DFT results

When manganese germanium diphosphide chalcopyrite (on the r2SCAN structure) is calculated with mTASK, the theoretical smallest valence-to-conduction band separation at the same k-point is 2.40 eV.